| Formula | Space group | Method | Density of states within about 0.2 eV of the Fermi energy [states/eV per atom] | Average Fermi velocity [10⁵ m/s] |
|---|---|---|---|---|
| D022 hafnium trialuminide | I4/mmm, No. 139 | LDA | 0.311 | 6.492 |